Calculated properties

[r²SCAN] amorphous indium gallium zinc oxide with an atomic ratio of In:Ga:Zn = 3:1:1, In atom (bonded to 6 O; 3.57 Å from the defect) at an O vacancy (charge +2; the missing O was bonded to 1 In and 2 Ga; nearest metals Ga at 2.1 Å, Ga at 2.2 Å, In at 2.8 Å, In at 3.4 Å and In at 3.5 Å) (remark: not checked against measurements; a learned potential made the glass; without the cell's charged background, about 0.2 eV higher per unit of positive charge; with the core hole its sign may differ): In 1s binding energy shift without final-state effects, relative to the In average in the defect-free film = 0.17 eV, In 1s binding energy shift without final-state effects, relative to the same atom in the absence of the defect = 0.21 eV